Calculated properties

- Mg2TiO2(BO3) (space group Pbam): r²SCAN+U average Bader volume of Mg 4.6 Å^3, average Bader volume of Ti 8.1 Å^3, average Bader volume of B 1.6 Å^3, average Bader volume of O 13.8 Å^3